{"formula": "Sc₂O₃", "sg": "#160", "case": "at 4 GPa", "xc": "rigid-ion Morse (force field)", "enthalpy with the R3̄c phase taken as zero [meV per atom]": 171.7}
{"formula": "LaLuO₃", "sg": "#194", "case": "at 4 GPa", "xc": "PET-MAD-S 1.6 (machine-learned potential)", "enthalpy with the R3̄c phase taken as zero [meV per atom]": 35.74}
{"formula": "YAlO₃", "sg": "#140", "case": "at 2 GPa", "xc": "WC", "enthalpy with the R3̄c phase taken as zero [meV per atom]": 19.12}